Computed values

| Compound | Symmetry | Theory | Remark | Result | lab value |
|---|---|---|---|---|---|
| L12 FePd3 | Pm-3m, No. 221 | DFT (PBE) | - | magnetization M 1.08 μB/atom | saturation moment per atom 1.09 μB (Cu3Au type, 0 K, ordered state) |
| monoclinic TiSnPtSe6 | Cm, No. 8 | HSE06 hybrid DFT | doubtful: the step to a band edge, which was taken from another method's bands, may not hold here | computed Eg 0.69 eV | - |